MnNi4Ga3 (R-3m) by DFT (r2SCAN) -> electrons per atom (filled shells, Ga 4p) 2.6, band centre from the Fermi level (filled shells, Ga 4p) -4.45 eV
GaIrPdSnSr (P4/nmm) by DFT (r2SCAN) -> electrons per atom (filled shells, Ga 4p) 2.2, band centre from the Fermi level (filled shells, Ga 4p) -2.81 eV, electrons per atom (filled shells, Sn 5s) 1.5, band centre from the Fermi level (filled shells, Sn 5s) -8.01 eV, electrons per atom (filled shells, Sn 5p) 2.9, band centre from the Fermi level (filled shells, Sn 5p) -3.33 eV
Hf9InAl2 (P4/mmm) by DFT (r2SCAN) -> electrons per atom (filled shells, Hf 5d) 3.1, band centre from the Fermi level (filled shells, Hf 5d) -1.70 eV, electrons per atom (filled shells, In 5s) 1.0, band centre from the Fermi level (filled shells, In 5s) -6.63 eV, electrons per atom (filled shells, In 5p) 2.4, band centre from the Fermi level (filled shells, In 5p) -2.78 eV
C3H6N2O (I41/a) by r²SCAN+rVV10 -> electrons per atom (filled shells, N 2p) 3.9, band centre from the valence band top (filled shells, N 2p) -4.99 eV